DFT results

At the AM05 level, the neutral La vacancy (V$_{\mathrm{La}}$) (next to 1 Sb, 3 Se and 2 Sn) in monoclinic SnLa$_{4}$SbSe$_{2}$ (P2/m) (supercell size: 32 atoms) shows a density of electronic states g(E) within roughly 0.4 eV on either side of the Fermi level of 0.423 states/eV per atom.